Calculated properties

Crystal	Space group	Case	Method	Density of states within about 0.2 eV of the Fermi level [states/eV per atom]
ZrV$_{4}$W intermetallic	F$\bar{4}$3m, #216	on the lattice of TiV4W	HSE03	1.084